DFT results

Q: What does PBEsol give for TiAg3S4 [No. 215]?
A: The ν_H is 0.343, the v_L (polycrystal) is 3.345 km/s, the polycrystalline transverse sound velocity is 1.637 km/s and the Debye temperature (elastic) is 185.1 K.

Task: estimate the SevenNet-l3i5 (machine-learned potential) result for Zr4Fe4AlGa [C2/m].
Answer: polycrystalline transverse sound velocity 1.993 km/s and Debye temperature (elastic) 265.5 K

Task: estimate the r2SCAN result for LiSr2CuO4 [No. 123].
Answer: CBM effective mass 1.31 m0

Q: What does PBEsol give for CdHg2S3 [No. 156]?
A: The minimum optical phonon frequency ω_min at the Γ point (imaginary modes negative) is 23.64 cm⁻¹.